crystal	space group	theory	ΔE<sub>f</sub> [eV per atom]
Sc<sub>2</sub>CaTe<sub>4</sub>	C2/m, No. 12	r2SCAN	-1.57